cubic CaCoH6Na in F-43m, cubic; SCAN0; calculated Eg: 5.80 eV
trigonal PtSe6Sn2 in P-31m, trigonal, +0.75% isotropic strain within the (0001) plane; r2SCAN+rVV10; calculated Eg: 0.99 eV
Sr2SeTe in R-3m; LDA (VWN); calculated Eg: 1.58 eV
rhombohedral Te2Zr in R-3m, rhombohedral; HSEsol+SOC; calculated Eg: 0.00 eV